We ran r²SCAN on In on Ni's site in amorphous Ni55W45 (mean over sites) (remark: not checked against measurements; a learned potential made the glass; only 1 site gave a value; sites were chosen for an easy hop of the host's atom) and found that its vacancy binding energy, Eb, with a neighbouring Ni vacancy (positive if attractive) is -0.43 eV.